DFT results

Within r²SCAN, amorphous ZrLaHfO$_{x}$ (Zr:La:Hf = 58:25:17) (remark: a learned potential made the glass) is found to have a static dielectric constant ε$_{0}$ of 23.742. amorphous LaSiHfAlO$_{x}$ (La:Si:Hf:Al = 62:23:9:6) was studied in r²SCAN+rVV10 (remark: a learned potential made the glass; this method failed its lab check; its conductivities tend to be low), where its thermal conductivity at 100 K from Allen-Feldman theory equals 0.385 W m⁻¹ K⁻¹, its thermal conductivity at 150 K from Allen-Feldman theory equals 0.501 W m⁻¹ K⁻¹, its thermal conductivity at 200 K from Allen-Feldman theory equals 0.580 W m⁻¹ K⁻¹, its thermal conductivity at 250 K from Allen-Feldman theory equals 0.633 W m⁻¹ K⁻¹, its thermal conductivity at 400 K from Allen-Feldman theory equals 0.714 W m⁻¹ K⁻¹ and its thermal conductivity at 500 K from Allen-Feldman theory equals 0.739 W m⁻¹ K⁻¹. amorphous NbTiGaO$_{x}$ (Nb:Ti:Ga = 58:27:15) was studied in r²SCAN+rVV10 (remark: a learned potential made the glass), where its mean Born charge of Ga equals 3.47 e, its mean Born charge of Nb equals 6.12 e, its mean Born charge of O equals -2.47 e and its mean Born charge of Ti equals 5.16 e. Within r²SCAN with HSE06's shift, amorphous BaAlHfO$_{x}$ (Ba:Al:Hf = 40:35:25) (remark: a learned potential made the glass) is found to have a theoretical optical gap E$_{opt}$ from Tauc extrapolation of 5.376 eV and a real part of the refractive index at 633 nm of 1.803. amorphous Si-La-Zr-O-N (cation ratio Si:La:Zr = 52:25:23, N/(N+O) = 0.12) was studied in r²SCAN+rVV10 (remark: a learned potential made the glass), where its mean Born charge of La equals 4.11 e, its mean Born charge of N equals -2.48 e, its mean Born charge of O equals -2.11 e, its mean Born charge of Si equals 3.30 e and its mean Born charge of Zr equals 4.68 e. Within HSE06, Ca$_{i}$ in amorphous AlHfO (atomic ratio Al:Hf:O = 25:12.5:62.5) (mean value for the sites sampled) (remark: this method missed its lab check; a learned potential made the glass; only 1 of 6 sites gave a value) is found to have a vertical (Franck–Condon) +1 → +2 transition level above the VBM of 3.10 eV and a vertical CTL (+1 → +2) depth from the CBM of 2.88 eV. amorphous SiLaO$_{x}$ (Si:La = 81:19) was studied in r²SCAN+rVV10 (remark: a learned potential made the glass), where its mass density equals 3.14 g/cm3. amorphous Si:H (19 at.% H, ρ = 2.291 g/cm³) was studied in r²SCAN+rVV10 (remark: a learned potential made the glass), where its pressure P equals 4.5 GPa. Within r²SCAN, amorphous Ni50Ta50 (remark: a learned potential made the glass; some cells are partly ordered; this method failed its lab check) is found to have a total thermal conductivity κ$_{tot}$ at 100 K of 1.94 W m⁻¹ K⁻¹, a total thermal conductivity κ$_{tot}$ at 150 K of 2.76 W m⁻¹ K⁻¹, a total thermal conductivity κ$_{tot}$ at 200 K of 3.56 W m⁻¹ K⁻¹, a total thermal conductivity κ$_{tot}$ at 250 K of 4.34 W m⁻¹ K⁻¹, a total thermal conductivity κ$_{tot}$ at 400 K of 6.69 W m⁻¹ K⁻¹ and a total thermal conductivity κ$_{tot}$ at 500 K of 8.27 W m⁻¹ K⁻¹. Within r²SCAN+rVV10, amorphous Si-Y-Al-O-N (cation ratio Si:Y:Al = 70:24:6, N/(N+O) = 0.5) (remark: a learned potential made the glass) is found to have a mass density of 3.47 g/cm3. an amorphous solid of 11.0% Si, 89.0% Te by atoms was studied in r²SCAN+rVV10 (remark: a learned potential made the glass; its conductivities tend to be high), where its Cahill–Pohl κ$_{min}$ at room temperature equals 0.22 W m⁻¹ K⁻¹, its κ$_{min}$ (Cahill-Pohl, high-T limit) equals 0.23 W m⁻¹ K⁻¹, its longitudinal sound velocity v$_{l}$ equals 2.14 km s⁻¹ and its shear sound velocity equals 1.15 km s⁻¹. Within r²SCAN+rVV10, amorphous Sb–Te (37 at.% Sb and 63 at.% Te) (remark: a learned potential made the glass) is found to have a mean Born charge of Sb of 3.60 e and a mean Born charge of Te of -2.09 e. Within HSE06, Cu$_{i}$ in amorphous SiNO (atomic ratio Si:N:O = 36.4:18.2:45.5) (mean value for the sites sampled) (remark: this method missed its lab check in oxides; a learned potential made the glass; HSE06 spreads holes too much in silica) is found to have a vertical (Franck–Condon) +2 → +1 transition level above the VBM of 0.90 eV, a vertical CTL (+2 → +1) depth from the CBM of 4.56 eV, a vertical (Franck–Condon) 0 → +1 transition level above the VBM of 1.43 eV, a vertical CTL (0 → +1) depth from the CBM of 3.97 eV, a vertical (Franck–Condon) 0 → -1 transition level above the VBM of 4.97 eV and a vertical CTL (0 → -1) depth from the CBM of 0.52 eV. Within r²SCAN with HSE06's shift, amorphous As24Ga8Se68 (remark: a learned potential made the glass) is found to have a real part of the refractive index at 1550 nm of 2.774. amorphous In-Sn-Zn-O (cation ratio In:Sn:Zn = 81:11:8) was studied in r²SCAN+rVV10 (remark: a learned potential made the glass), where its Cahill–Pohl κ$_{min}$ at room temperature equals 0.88 W m⁻¹ K⁻¹, its κ$_{min}$ (Cahill-Pohl, high-T limit) equals 0.97 W m⁻¹ K⁻¹, its longitudinal sound velocity v$_{l}$ equals 4.92 km s⁻¹ and its shear sound velocity equals 2.42 km s⁻¹. Within r²SCAN+rVV10, amorphous AlMgBTiO$_{x}$ (Al:Mg:B:Ti = 61:17:14:8) (remark: a learned potential made the glass) is found to have an electronic dielectric constant ε$_{el}$ of 2.95 and a static dielectric constant ε$_{0}$ of 9.62. amorphous Hf-Y-O-N (cation ratio Hf:Y = 78:22, N/(N+O) = 0.47) was studied in r²SCAN+rVV10 (remark: a learned potential made the glass), where its Cahill–Pohl κ$_{min}$ at room temperature equals 0.87 W m⁻¹ K⁻¹, its κ$_{min}$ (Cahill-Pohl, high-T limit) equals 0.95 W m⁻¹ K⁻¹, its longitudinal sound velocity v$_{l}$ equals 4.77 km s⁻¹ and its shear sound velocity equals 2.50 km s⁻¹. Within a learned potential, amorphous Si81Y19 oxynitride with 34% N is found to have a mass density of 3.148 g/cm3, an atomic density of 77.153 atoms/nm³ and an average cation CN of 4.452. amorphous Ge–As–Te–S (21 at.% Ge, 49 at.% As, 20 at.% Te and 10 at.% S) was studied in r²SCAN+rVV10 (remark: a learned potential made the glass), where its mass density equals 4.83 g/cm3. Within r²SCAN+rVV10, amorphous Ge–As–Se–S (28 at.% Ge, 25 at.% As, 26 at.% Se and 21 at.% S) (remark: a learned potential made the glass) is found to have a mass density of 4.125 g/cm3, a Young's modulus of elasticity of 26.495 GPa, an average coordination number Z of 2.793, an average nearest-neighbor bond length of 2.385 Å and a per-atom formation energy of -0.122 eV per atom. amorphous GeNbSiO$_{x}$ (Ge:Nb:Si = 44:32:24) was studied in r²SCAN+rVV10 (remark: a learned potential made the glass; the cells have voids; this method failed its lab check; its conductivities tend to be low), where its thermal conductivity at 600 K from Allen-Feldman theory equals 0.701 W m⁻¹ K⁻¹. Within r²SCAN+rVV10, amorphous Hf-Al-Si-O-N (cation ratio Hf:Al:Si = 41:39:20, N/(N+O) = 0.45) (remark: a learned potential made the glass) is found to have a mass density of 6.40 g/cm3. amorphous Ge–Si–Te (34 at.% Ge, 30 at.% Si and 36 at.% Te) was studied in r²SCAN (remark: a learned potential made the glass), where its static dielectric constant ε$_{0}$ equals 19.624. amorphous Fe–Co–P (54 at.% Fe, 23 at.% Co and 23 at.% P) was studied in r²SCAN (remark: a learned potential made the glass), where its mass density equals 7.32 g/cm3.